Computed values

Formula  Symmetry  System  Method  Remark  Lowest zone-centre optic mode frequency (negative when imaginary) [cm^-1]
MgHg$_2$Be$_2$Se$_5$  I-4m2, tetragonal  -  PET-OMAD-S (machine-learned potential)  -  16.59
C$_5$H$_5$NO$_3$S  P2$_1$/c, monoclinic  P = 2 GPa  PET-OMat-S+D3(BJ) (machine-learned potential)  -  39.40
ScAlSi$_2$  P-3m1, trigonal  -  LDA  -  115.6
Mn3Ta5  P4/mmm  -  MACE-MPA-0 (machine-learned potential)  -  59.24
CuPt-ordered Ga$_2$PAs  R3m, rhombohedral  P = 1.5 GPa  CHGNet 0.3.0 (machine-learned potential)  -  53.92
SrGa2  P6/mmm  +4.5% uniaxial strain along [1-100]  MACE-MPA-0 (machine-learned potential)  -  82.03
AuCu2Hg  I-4m2  -  PBEsol  -  83.54
C$_2$H$_4$O$_2$SSe  Pc, monoclinic  P = 4.5 GPa  PET-OMat-S+D3(BJ) (machine-learned potential)  -  85.17
Ni$_3$N$_2$  R-3c, rhombohedral  -  r2SCAN  -  -125.9
HfTaW$_2$Ge$_2$  P4mm, tetragonal  -  HSE06  -  80.19
Ag$_2$HgSnSTe$_3$  Cm, monoclinic  -  PET-OMat-S (machine-learned potential)  -  16.03
CoTi$_3$Cu$_4$  P4mm, tetragonal  -  MACE-MPA-0 (machine-learned potential)  -  94.25
PtS  P4$_2$/mmc, tetragonal  -  GFN1-xTB (tight binding)  doubtful: it relaxed to a cell whose proportions differ from the given one's by over 8%  75.98
Os$_2$Al$_3$Ga  C2, monoclinic  -  PET-OMat-S (machine-learned potential)  -  110.9
HfZr  P-6m2, hexagonal  (0001) plane strained biaxially by +1%  SevenNet-l3i5 (machine-learned potential)  -  68.28
Cu$_3$AgHf$_2$S$_4$Se$_2$  P1, triclinic  -  PET-OMat-S (machine-learned potential)  -  36.30